{"formula": "Ti₂HgBr₄", "sg": "C2/m, monoclinic", "xc": "revTPSS", "remark": "doubtful: it includes the strain energy of another functional's geometry", "enthalpy of formation [eV atom⁻¹]": -1.05}
{"formula": "BeHg₄Te₅", "sg": "I4̄, tetragonal", "xc": "DFT-PBEsol", "maximum zone-centre vibrational frequency of the computational cell [cm-1]": 419.5}
{"formula": "CaMn2NAs", "sg": "Cmcm", "xc": "PBEsol+DMFT", "remark": "not the ground state", "largest long-lived d-shell local moment in the paramagnetic state [μ_B]": 1.476, "largest instantaneous d-shell moment m_inst [μ_B]": 2.434, "mass enhancement factor": 3.175}
{"formula": "yttrium pentaphosphide", "sg": "P2₁/m, monoclinic", "xc": "DFT-HSE06", "minimum first-shell distance around Y [Å]": 2.933, "first-shell Y bond distance (max.) [Å]": 3.032}
{"formula": "BaSrMg₄Ag₆", "sg": "P6/mmm, hexagonal", "case": "biaxially strained by +1.5% in the (101̄0) plane", "xc": "PET-OMAD-S (machine-learned potential)", "atomic volume [Å³ per atom]": 23.0}
{"formula": "Cd₂ZnSeSTe", "sg": "C2, monoclinic", "xc": "r2SCAN+D4", "direction-averaged hole mass mh (harmonic mean) [mₑ]": 0.270, "mixing energy relative to Cd₂ZnS₂Te and Cd₂ZnSe₂Te in the Imm2 structure [meV per atom]": 0.158}
{"formula": "Ca₂MgPd₂", "sg": "Immm, orthorhombic", "case": "biaxially strained by +0.8% in the (001) plane", "xc": "DFT-r2SCAN", "lowest zone-center optical phonon frequency (negative if imaginary) [cm-1]": 95.61}
{"formula": "Sr3CaO4", "sg": "Pm-3m", "xc": "AM05", "atomic volume [Å³ per atom]": 16.3}